Simulation summary

r2SCAN+rVV10 run on α-cristobalite SiO2(101) with 4.9 single silanols per nm², reaction O-GaMe2* + glycol → O-GaMe(OCH2CH2OH)* + CH4 (co-reactant's ligand exchange; following O-H* + GaMe3 → O-GaMe2* + CH4; the grafted Ga is bonded to one O and one OH of the surface), 1.63 nm² cell finished: post-reaction HOMO level of the slab relative to E_vac (any gaseous by-product removed) = -6.62 eV, vacuum-referenced LUMO level of the slab after the step and desorption of any gaseous product = -1.43 eV, post-step minus pre-step surface dipole moment per cell (outward positive, any released gas excluded) = 0.66 e Å
r2SCAN+rVV10 run on NH2/NH-terminated β-Si3N4(0001) (6.0 and 6.0 nm⁻², respectively), reaction N-InMe2* + N2H4 → N-InMe(NHNH2)* + CH4 (co-reactant's ligand exchange; following N-H* + InMe3 → N-InMe2* + CH4; the grafted In is bonded to one N and two NH2 of the surface), cell area 1.50 nm² finished: energy of the slab's highest occupied state with respect to vacuum prior to reaction = -4.64 eV, slab LUMO energy relative to vacuum before the reaction step = -0.91 eV, change in outward dipole moment per cell from the initial surface to the transition state = -0.09 e Å